Computed values

Ra5Ga6O14(110) slab (Cmc21) by DFT-r2SCAN => ionisation energy 4.1 eV
SrLaAgS3 (Pnma) by DFT-r2SCAN => formation energy from the elements -1.9 eV/atom
MnVO4(001) slab (Imma) by r²SCAN+U => adsorption energy for H2O bound to a cationic metal or metalloid centre -0.74 eV, adsorption energy for NH3 bound to a cationic metal or metalloid centre -0.93 eV, H2O adsorption energy minus NH3 adsorption energy on a metal/metalloid cation 0.19 eV
CaAl2Ge2 (P-3m1) by r²SCANh => magnetic moment per atom 0.0 Bohr magnetons per atom
KTi5Te10 (P-1) by r²SCAN+rVV10 => formation energy from the elements -0.9 eV/atom
chalcopyrite BeSnAs2(110) slab by r²SCAN+rVV10 => semilocal EA 4.24 eV, ionization energy (IE) calculated with a semilocal XC functional 5.11 eV
CdAlSbSe (Pmn21) by DFT-HSE06 => calculated minimum direct band gap 1.42 eV, calculated band gap including spin-orbit coupling 1.33 eV
TbAg4Cd (F-43m), (100) surface by DFT-r2SCAN => specific surface energy 1.1 J/m^2
Hf2Co3Ni4 (C2/m) by DFT-r2SCAN => formation energy from the elements -0.4 eV/atom
LiCuGa (P63/mmc) by DFT-r2SCAN => average volume per atom 14 Å³/atom
Cs2Mg3SnP4 (Cm) by r²SCAN+rVV10 => calculated band-gap energy 0.4 eV
CdAlAsSe (R3m) by r²SCAN+rVV10 => G 13 GPa, Young's modulus E 36 GPa